Simulation summary

crystal & symmetry & system & functional & remark & specific surface energy [J m⁻²] \\
\hline
PrAsTe & Pnma & (111) surface & r2SCAN+rVV10 & - & 0.9 \\
(SF6)(SeF6)7 & R-3 & (01-12) surface & r2SCAN+rVV10 & - & 0.1 \\
AgGa3(NO2)4(NO3)16 & P1 & (010) surface & r2SCAN+rVV10 & perhaps lowered by a distortion & 0.2 \\
RuIn2 & Fddd & (0 1 1) surface & r²SCAN & - & 1.0 \\
Hf3TiV8 & Cm & (2 0 -1) surface & r²SCAN & - & 2.0 \\
Pd4Cu5Si & P-1 & (1 2 2) surface & r²SCAN & - & 1.5 \\
LiAu2Si & Pnma & (3 0 1) surface & r²SCAN & - & 0.7 \\
Lu15Bi16ReO48 & P1 & (1 0 -1) surface & r²SCAN & may be polar & 0.8 \\
HfVIr & Imma & (0 3 1) surface & r²SCAN & - & 3.0 \\
ZrNbO4 & C2/m & (1 1 0) surface & r²SCAN & - & 0.9 \\
C4H4N2S2 & P21/c & (031) surface & r2SCAN+rVV10 & - & 0.2 \\
Na3Ca2TaO6 & Fddd & (1 0 2) surface & r²SCAN & - & 1.0 \\